## AgPSe2 (space group P212121)
r2SCAN and r2SCAN+rVV10 results
frequency of the highest polar LO mode: 382 1/cm

## D03 TaW3
r²SCAN results
slope of ω(P) for the highest-energy phonon: 1.1 cm-1/GPa
Grüneisen parameter γ_i of the highest-wavenumber mode: 1.61
lowest mode Grüneisen parameter γ_i, excluding modes below 50 cm-1: 1.61
K: 291 GPa